| Formula | Symmetry | Case | Method | Remark | Result |
|---|---|---|---|---|---|
| the gas-phase dissociation NbF4(OiPr)⁺ → NbF4 + OiPr⁺ (rearranged) | - | - | ωB97M-V//ωB97X-D3(BJ) | not checked against measurements; the ion is at best metastable | dissociation energy at 0 K -0.63 eV |
| amorphous Si₃N₄ with NH₂ and NH (rearranged configuration) | - | one impact of a neutral 25 eV Ne atom, incident along the normal, aimed at a point 0.1 Å from the highest Si atom, on a line that passes 0.60 Å from H 0.7 Å above the top and 0.66 Å from N at the top, slab at 0 K | r²SCAN molecular dynamics | one trajectory, not a mean; a learned potential made the glass | energy of the most energetic H recoil in the target 4.97 eV |
| homogeneous gas-phase protolytic reaction between WCl₂I₃ and HI producing WClI₄ and HCl | - | - | PBE0-D3(BJ)//ωB97X-D3(BJ) | the same calculation in ωB97M-V missed its lab check on transition metals' reaction enthalpies; strong spin-orbit coupling is left out | reaction enthalpy ΔH_r (298 K) -1.1 kJ/mol |
| HfSiO₄ | I4₁/amd, tetragonal | (P_Si–V_Si) defect complex, defect charge 0, C1 point symmetry | PBEsol at r²SCAN's lattice | - | ⟨d(P–O)⟩ over 4 O neighbors of the defect P 1.549 angstrom; length of the defect's O-O bond 1.323 angstrom |
| distorted form of the adsorbate-free c-TaN(100) surface | - | surface Ta atom (bonded to 5 N, and to C of the adsorbate; 0.5 Å below the adsorbate-free surface's top heavy atom; one of 2 alike) beside intact adsorbed C2H4, adsorption density 0.65 nm⁻² | PBEsol ΔSCF on r²SCAN+rVV10 geometries | its lab check passed, but had no case like this; the thin slab distorts; the surface is metastable, as it has a lower form; the slab is probably too thin, so it may be 0.4 eV off | Ta 4f7/2 chemical shift referenced to the substrate's own Ta 4f7/2 line -0.45 eV |
| •Ge≡O3 defect near the GeO₂/Ge(001) interface | - | 3.7 Å into the amorphous GeO2 from interface 2, total charge 0, reaction: Ge• + HF → Ge-F + H | HSE06 + transition-state theory with a kT/h prefactor | one path at one site in one model; the path isn't fully converged; not checked against measurements | log10 of the forward rate constant (s⁻¹) from the ZPE-corrected barrier at 125 °C -8.1; log10 of the forward rate constant (s⁻¹) from the ZPE-corrected barrier at 400 °C 0.7; common logarithm of the zero-point-corrected back-reaction rate in s⁻¹ at 125 °C 4.6; common logarithm of the zero-point-corrected back-reaction rate in s⁻¹ at 400 °C 8.2 |
| amorphous indium gallium oxide with an atomic In:Ga ratio of 1:2 | - | O atom (bonded to 1 In and 2 Ga; 3.68 Å from the defect) at interstitial H (charge -1; as H on metal; nearest metals Ga at 1.8 Å, In at 2.0 Å, In at 2.7 Å, Ga at 3.2 Å and In at 3.4 Å) | LAK on r²SCAN geometries | such values missed their lab check; a learned potential made the glass; usually not the lowest form at this charge | C_Q (e²qQ/h) of ¹⁷O 5.19 MHz |
| InAl₃As₄ | P-43m, cubic | P_As defect, chemically ordered alloy | DD-RSH-CAM | - | sole stable charge state 0.00 e |